compound & symmetry & case & theory & result \\
\hline
Sr4YSc7O16 & Pm & at 8 GPa & r²SCAN & lattice constant a 9.577 Å; lattice constant b 3.172 Å; lattice constant c 11.20 Å; density 4.931 g/cm³; mean distance to the nearest neighbour 2.143 Å; shortest distance from Sc to its first shell of neighbours 2.045 Å \\
tetragonal Ni$_{5}$SbTe$_{2}$ & I4/mmm, #139 & - & rVV10 & lattice constant a 3.852 Å; lattice constant c 19.20 Å; density 7.817 g/cm³; mean distance to the nearest neighbour 2.557 Å \\
orthorhombic NbTaGe & Fmmm, #69 & - & r²SCAN & lattice constant a 5.279 Å; lattice constant b 8.748 Å; lattice constant c 8.774 Å; density 11.36 g/cm³; mean distance to the nearest neighbour 2.663 Å \\
monoclinic ordered In$_{0.5}$Al$_{0.5}$Se & Cm, #8 & - & HSE & lattice constant a 6.362 Å; lattice constant b 12.79 Å; lattice constant c 6.390 Å; density 4.385 g/cm³; mean distance to the nearest neighbour 2.546 Å; β of the conventional cell 119.1 ° \\